* Bi₄S₆Sb₄SeTe₅ [Pm]: PBE+D3 E_mix (ref. Bi₂Sb₂S₃Se₃ and Bi₂Sb₂S₃Te₃, both Cm) 6.171 meV/atom